Simulation summary

Q: What does r2SCAN+Gutzwiller give for Ni2Pd3 (P-3m1, #164)?
A: The Gutzwiller mass enhancement m*/m is 1.38, the Sommerfeld coefficient γ per formula unit in the Gutzwiller approximation is 36.6 mJ/(mol K²) and the r.m.s. on-site magnetic moment per Cartesian component at the largest-moment site (Gutzwiller method) is 1.24 Bohr magnetons.